MS-PBEl gives orthorhombic Cs₂UO₄ (cesium uranate) (Cmmm, orthorhombic) (remark: doubtful) a CBM effective mass of 6.90 m₀.
DFT (PBEsol) gives orthorhombic Mo₄RuPt₂Ni (Amm2, orthorhombic) a cell volume per atom of 14.3 Å3/atom.